HSE06 predicts that the Hf_Al-Mg_Al complex in alpha-Al₂O₃ [R-3c, #167] (charge +1, spin 1/2, about C1 symmetry, nucleus: Al with 6 O at 1.85 to 1.95 Å, 3.28 Å from the atom with the most spin) (remark: the isotropic part lacks core polarization) has an isotropic ²⁷Al HFCC of -9.07 MHz and a ²⁷Al dipolar hyperfine coupling b (A_∥ = a_iso + 2b) of 0.64 MHz.